Simulation summary

Crystal	Space group	System	Functional	Remark	Energy of formation [eV]
Ag5 Pd3	Cmmm	neutral Pd on the Ag site (Pd_Ag) (site 3 of 3), 32-atom cell, Ag-rich	HSE06 hybrid DFT	doubtful: it includes the strain energy of another functional's geometry	0.25
PtPdAg14	Amm2	neutral Ag vacancy (site 4 of 7), 32-atom cell, from the pure elements	HSE06 hybrid DFT	doubtful: it includes the strain energy of another functional's geometry	0.66